First-principles data

Within MS2, Cs2PbSnBr2Cl4 (#139) (remark: doubtful: it includes the strain energy of another functional's geometry) is found to have an energy of mixing from Cs2PbSnBr6 and Cs2PbSnCl6 in the Fm-3m structure of 2.282 meV/atom.